Q: What does DFT-r2SCAN give for a ReSi/Si(100) Schottky junction, with Zr segregated at the interface?
A: The interface energy is 1.07 J/m².

Task: estimate the r²SCAN+rVV10 with HSE06 band edges result for P4/nmm LaOF(100) on Cc BiScO3(010).
Answer: valence offset (film less substrate) -0.27 eV and conduction offset (film less substrate) 2.53 eV

Q: What does r²SCAN with HSE06 band edges give for crystalline Ti3ScN4 on amorphous HfSiO4 (remark: a learned potential made the glass; doubtful)?
A: The hole barrier is 4.913 eV.

Task: estimate the r²SCAN+rVV10 result for P-4m2 HgCdTe2(001) [zincblende (100)] on Fm-3m Li3Sb(100).
Answer: work of separation 1.27 J/m², shortest distance across 2.74 Å and interface dipole 1.53 eV